| Compound | Space group | Case | experiment | Functional | Result |
|---|---|---|---|---|---|
| Cu2SeBr | R3m | - | - | DFT (PBEsol) | lattice constant a 3.855 Å; lattice constant c 19.52 Å |
| cubic BaSnO3 | Pm-3m | - | a = 4.115 Å (cubic perovskite), density = 7.24 g/cm³ (cubic, 298 K) | r2SCAN meta-GGA | lattice constant a 4.135 Å; density 7.139 g/cm³; mean distance to the nearest neighbour 2.239 Å; mean distance from Ba to its 12 nearest neighbours 2.924 Å |
| A15 IrTi3 | #223 | Fe dopant on an Ir site (Fe_Ir), substitution level 1/8 | - | DFT (PBE) | lattice constant a 5.002 Å; mean distance from the doped site to its 12 nearest neighbours 2.770 Å; change in volume per atom -0.578 % |
| hexagonal Al9BaFe2 | #191 | Cu dopant on a Fe site (Cu_Fe), 16.7% Cu substitution | - | DFT (PBEsol) | lattice constant a 7.950 Å; lattice constant c 3.938 Å; mean distance from the doped site to its 9 nearest neighbours 2.521 Å; change in volume per atom 0.475 % |